Crystal; Space group; Theory; Remark; Bulk modulus divided by modulus of rigidity; Longitudinal sound velocity vL [km s⁻¹]; Shear wave velocity [km s⁻¹]; Average sound speed v_avg [km s⁻¹]; Debye temp. [K]; Minimum lattice thermal conductivity κ_min [W m⁻¹ K⁻¹]
Zr2AgC (zirconium silver carbide); Cmcm; DFT-r2SCAN; metallic, and in good metals electrons carry most of the heat; 2.29; 5.38; 2.82; 3.16; 367; 0.93